Calculated properties

At the r²SCAN with HSE06's shift level, non-crystalline zirconium lanthanum oxide (La/(Zr+La) = 0.15) (remark: a learned potential made the glass) shows a computed Tauc gap energy ET of 5.15 eV and an index of refraction (n) for 633 nm light of 2.155. At the r²SCAN with HSE06's shift level, non-crystalline tantalum magnesium oxide (Mg/(Ta+Mg) = 0.45) (remark: a learned potential made the glass) shows a computed Tauc gap energy ET of 4.86 eV and an index of refraction (n) for 633 nm light of 1.984. According to r²SCAN with HSE06's shift, amorphous Sb39Ge8Te53 (remark: a learned potential made the glass; this method failed a lab check: Tauc gap, between like materials) has a computed Tauc gap energy ET of 0.576 eV. At the r²SCAN with HSE06's shift level, non-crystalline hafnium zirconium lanthanum tellurium oxide (Te/(Hf+Zr+La+Te) = 0.27, Zr/(Hf+Zr+La+Te) = 0.24, La/(Hf+Zr+La+Te) = 0.06) (remark: a learned potential made the glass) shows a computed Tauc gap energy ET of 4.17 eV and an index of refraction (n) for 633 nm light of 2.107. According to r²SCAN with HSE06's shift, amorphous B70Mg30 oxide (remark: a learned potential made the glass) has a computed Tauc gap energy ET of 6.89 eV and an index of refraction (n) for 633 nm light of 1.548. At the r²SCAN with HSE06's shift level, non-crystalline silicon boron oxide (B/(Si+B) = 0.35) (remark: a learned potential made the glass) shows a computed Tauc gap energy ET of 8.22 eV and an index of refraction (n) for 633 nm light of 1.453. According to r²SCAN with HSE06's shift, non-crystalline hafnium titanium zirconium scandium oxide (Ti/(Hf+Ti+Zr+Sc) = 0.23, Zr/(Hf+Ti+Zr+Sc) = 0.16, Sc/(Hf+Ti+Zr+Sc) = 0.12) (remark: a learned potential made the glass) has a computed Tauc gap energy ET of 4.44 eV and an index of refraction (n) for 633 nm light of 2.168. At the r²SCAN with HSE06's shift level, non-crystalline zirconium silicon yttrium oxide (Si/(Zr+Si+Y) = 0.29, Y/(Zr+Si+Y) = 0.24) (remark: a learned potential made the glass) shows a computed Tauc gap energy ET of 5.52 eV and an index of refraction (n) for 633 nm light of 1.937. According to r²SCAN with HSE06's shift, non-crystalline yttrium titanium oxide (Ti/(Y+Ti) = 0.3) (remark: a learned potential made the glass) has a computed Tauc gap energy ET of 4.67 eV and an index of refraction (n) for 633 nm light of 2.073. At the r²SCAN with HSE06's shift level, non-crystalline Ge–Te–Se (38 at.% Ge, 35 at.% Te and 27 at.% Se) (remark: a learned potential made the glass; this method failed a lab check: Tauc gap, between like materials) shows a computed Tauc gap energy ET of 0.697 eV. At the r²SCAN with HSE06's shift level, amorphous Hf64Si29La7 oxynitride with 12% N (remark: a learned potential made the glass) shows a computed Tauc gap energy ET of 4.56 eV and an index of refraction (n) for 633 nm light of 1.978. At the r²SCAN with HSE06's shift level, amorphous Y48Ta26Zr26 oxide (remark: a learned potential made the glass) shows a computed Tauc gap energy ET of 4.94 eV and an index of refraction (n) for 633 nm light of 2.086. According to r²SCAN with HSE06's shift, non-crystalline silicon calcium boron oxide (Ca/(Si+Ca+B) = 0.13, B/(Si+Ca+B) = 0.07) (remark: a learned potential made the glass) has a computed Tauc gap energy ET of 6.97 eV and an index of refraction (n) for 633 nm light of 1.500. According to r²SCAN with HSE06's shift, non-crystalline ZrAlON (19.8 at.% Zr, 17.5 at.% Al, 56.4 at.% O and 6.3 at.% N) (remark: a learned potential made the glass) has a computed Tauc gap energy ET of 4.22 eV and an index of refraction (n) for 633 nm light of 2.071. According to r²SCAN with HSE06's shift, non-crystalline zirconium titanium lanthanum oxide (Ti/(Zr+Ti+La) = 0.35, La/(Zr+Ti+La) = 0.11) (remark: a learned potential made the glass) has a computed Tauc gap energy ET of 4.34 eV and an index of refraction (n) for 633 nm light of 2.225. At the r²SCAN with HSE06's shift level, amorphous Ta71Hf24Al5 oxide (remark: a learned potential made the glass) shows a computed Tauc gap energy ET of 4.71 eV and an index of refraction (n) for 633 nm light of 2.078. According to r²SCAN with HSE06's shift, non-crystalline SiAlON (37.4 at.% Si, 3.7 at.% Al, 15.9 at.% O and 43 at.% N) (remark: a learned potential made the glass) has a computed Tauc gap energy ET of 4.65 eV and an index of refraction (n) for 633 nm light of 1.912. According to r²SCAN with HSE06's shift, non-crystalline Ge–As–Se (5 at.% Ge, 17 at.% As and 78 at.% Se) (remark: a learned potential made the glass; this method failed a lab check: Tauc gap, between like materials) has a computed Tauc gap energy ET of 1.61 eV. At the r²SCAN with HSE06's shift level, non-crystalline aluminum silicon barium oxide (Si/(Al+Si+Ba) = 0.35, Ba/(Al+Si+Ba) = 0.18) (remark: a learned potential made the glass) shows a computed Tauc gap energy ET of 6.21 eV and an index of refraction (n) for 633 nm light of 1.603. At the r²SCAN with HSE06's shift level, non-crystalline Ge–Se–S (33 at.% Ge, 44 at.% Se and 23 at.% S) (remark: a learned potential made the glass; this method failed a lab check: Tauc gap, between like materials) shows a computed Tauc gap energy ET of 1.59 eV. At the r²SCAN with HSE06's shift level, non-crystalline niobium germanium gallium oxide (Ge/(Nb+Ge+Ga) = 0.13, Ga/(Nb+Ge+Ga) = 0.11) (remark: a learned potential made the glass) shows a computed Tauc gap energy ET of 4.27 eV and an index of refraction (n) for 633 nm light of 2.014. According to r²SCAN with HSE06's shift, amorphous Hf31Al30Si21Y18 oxide (remark: a learned potential made the glass) has a computed Tauc gap energy ET of 5.89 eV and an index of refraction (n) for 633 nm light of 1.822. According to r²SCAN with HSE06's shift, non-crystalline aluminum tantalum hafnium oxide (Ta/(Al+Ta+Hf) = 0.31, Hf/(Al+Ta+Hf) = 0.25) (remark: a learned potential made the glass) has a computed Tauc gap energy ET of 4.96 eV and an index of refraction (n) for 633 nm light of 1.957. According to r²SCAN with HSE06's shift, non-crystalline SiCaON (31.7 at.% Si, 5.2 at.% Ca, 52.4 at.% O and 10.7 at.% N) (remark: a learned potential made the glass) has a computed Tauc gap energy ET of 5.63 eV and an index of refraction (n) for 633 nm light of 1.601.